| compound | symmetry | case | functional | result |
|---|---|---|---|---|
| LaCuGa₂Al | I-4m2 | at the lattice parameters of LaAgGa₂Al | r²SCAN | average nearest-neighbor distance 2.740 Å; average nearest-neighbor distance at the 4-coordinate Cu site 2.597 Å |
| Zn3Al2S5Se | R3 | -1% biaxial strain in the (0001) plane | EV93 | ε_∞ (isotropic average) 5.053; n_∞ (orientational average) 2.248; birefringence (n_e − n_o) 0.025 |